DFT results

[DFT (r2SCAN)] (100)-oriented orthorhombic Er₃Fe₂C₃ surface in Pnma, no. 62: work function = 3.4 eV
[r2SCAN+rVV10] SbAsTe2Se in P3m1: density = 6.07 g/cm³, energy above competing phases = 14 meV/atom, cohesive energy = 2.82 eV/atom
[r2SCAN+rVV10] Cs2Te in Pnma, (001) surface: surface energy = 0.2 J/m2
[hybrid DFT (HSE06)] orthorhombic MgSnO₂F₂ in Pmmm, no. 47: calculated least direct gap = 3.59 eV
[DFT (r2SCAN)] (112̄0)-oriented trigonal CaZn₂OS₂ surface in P3m1, no. 156: surface energy = 0.7 J/m2
[r2SCAN+rVV10] trigonal K₂HfTe₂Cl in P3̄m1, no. 164: ratio of the second-greatest to the greatest of the three principal plasma energies = 1, share of sunlight that a flat surface absorbs = 73 %, transmittance of daylight through a film 200 nm thick = 5 %, plasmonic quality −ε1/ε2 at 555 nm = 0.00, reflectance at 555 nm = 21 %, contrast of the reflectance between polarisations at 555 nm = 2 points
[DD-RSH-CAM with spin-orbit coupling] trigonal BeGe₄Te₅ in P3m1, no. 156: calculated excess of the least direct gap over the band gap by DD-RSH-CAM = 0.16 eV
[DFT (r2SCAN)] hexagonal VMoMn₂Si₂ in P6̄2m, no. 189: net moment = 0.0 μB/atom
[G0W0 with the Bethe-Salpeter equation (from r2SCAN)] C12H14BN in P1: calculated optical gap by G0W0 and the Bethe-Salpeter equation = 2.43 eV, energy of the lowest direct exciton by G0W0 and the Bethe-Salpeter equation = 2.44 eV, calculated binding energy of the exciton that the optical gap counts = 1.03 eV
[DD-r2SCANH with spin-orbit coupling] orthorhombic ZnAl₂SiN₄ in Pmn2₁, no. 31: excess of the least direct gap over the band gap by DD-r2SCANH = 0.14 eV
[DFT (r2SCAN)] hexagonal HoRu₃B₂ in P6/mmm, no. 191 (remark: 4f moments left out): net moment = 0.0 μB/atom
[DFT (r2SCAN)] Na2Ca2Bi3 in I213: density = 5.57 g/cm³, energy above competing phases = 141 meV/atom, cohesive energy = 2.48 eV/atom, states at Fermi level = 0.58 per eV per atom
[r2SCAN+rVV10] chalcopyrite InGaP₂ in I4̄2d, no. 122: volume = 23 Å³/atom
[DFT (r2SCAN)] orthorhombic MnFe₂Ge₂ in Pmma, no. 51: largest atomic moment = 3.51 μB, magnetisation = 0.00 T, size of the spin polarisation at Fermi level = 0.00 %, lead of parallel spins over the best other order = -28 meV per magnetic atom
[DFT (r2SCAN)] orthorhombic Ni₃Ge₂ in Pmmn, no. 59: rise of the highest Raman-active line for 1% of linear compression = 20.3 cm⁻¹
[r2SCAN+U] rhombohedral CaCu₃V₄O₁₂ in R3̄, no. 148: net moment = 0.1 μB/atom